Calculated properties

Q: What does RPBE give for Si DB with Si_2O backbonding near the SiO2/Si(001) interface (1.2 Å into the Si from interface 1, total charge 0, reaction: Si• + NH3 → Si-NH2 + H) (remark: one path at one site in one model; the released atom ends up bonded, not free; an end point may not be fully relaxed; the path dips below its end; not checked against measurements)?
A: The relative energy of the final state (zero: separated neutral dangling bond and NH3 gas molecule) is 0.39 eV.